Calculated properties

We ran MACE-MPA-0+D3(BJ) (machine-learned potential) on SeTe$_2$ [R3m] (-1% (0001) biaxial strain) and found that its cell volume per atom is 29.0 A^3/atom.

We ran MACE-MPA-0 (machine-learned potential) on Mo$_8$Pd [I4/mmm] and found that its B$_0$ is 264 GPa.